Crystal  Case  Method  Remark  Initial-state O 1s binding-energy shift (relative to its element's mean in the defect-free film) [eV]  Initial-state O 1s binding-energy shift (relative to the same atom without the defect) [eV]
InGaZnO4 in a low-density amorphous state at 4.75 g/cm³  O atom (bonded to 1 In, 1 Ga and 1 Zn; 3.83 Å from the defect) at interstitial H (charge +1; as a hydroxyl; nearest metals Ga at 2.4 Å, Zn at 2.6 Å, Ga at 3.2 Å, In at 3.2 Å and Ga at 3.4 Å)  r2SCAN  not checked against measurements; a learned potential made the glass; includes a lasting rearrangement of the glass; without the cell's charged background, about 0.2 eV higher per unit of positive charge; with the core hole its sign may differ  0.16  -0.02